Computed values

PBEsol predicts that the (100) surface of HfSbTe (Immm, orthorhombic) (5.8 Å thick layer) has a specific surface energy of 1.11 J m-2.

r²SCAN gives a V_{C}⁰ center (site 1 of 2) in Hf4Ta2Al3C3 (C2/c, monoclinic) (24-atom host supercell) a density of states N(E) averaged over approximately EF ± 0.4 eV of 0.432 states/eV per atom.

PET-OMat-S (machine-learned potential) gives the (11-20) surface of MgPb2SSe2 (P3m1, trigonal) (4.1 Å thick layer) a specific surface energy of 0.15 J m-2.

HSE06 predicts that a K_{Ba} center (10-fold site) in BaIrO3 (C2/c, monoclinic) (1/6 substitution) has a density of states N(E) averaged over approximately EF ± 0.4 eV of 0.421 states/eV per atom.

WC gives LaCoIr (Imma, orthorhombic) (remark: doubtful: it includes the strain energy of another functional's geometry) a ΔH_mix relative to LaIr2 (Fd-3m) and LaCo2 (Fd-3m) of -47.68 meV/atom.

revTPSS gives HfZr4N5 (I4/mmm, tetragonal) (remark: doubtful: it includes the strain energy of another functional's geometry) an E_form of -1.87 eV per atom.

r²SCAN predicts that AgCuAuI4 (C2, monoclinic) has a density of states N(E) averaged over approximately EF ± 0.4 eV of 0.719 states/eV per atom and a ΔH_mix relative to AgCu2I4 (I-4) and AgAu2I4 (I-4) of -1.651 meV/atom.

PBEsol gives the (001) surface of SiSn (P4_322, tetragonal) (H-passivated thin film, t = 8.9 Å) a calculated direct band gap of 1.260 eV.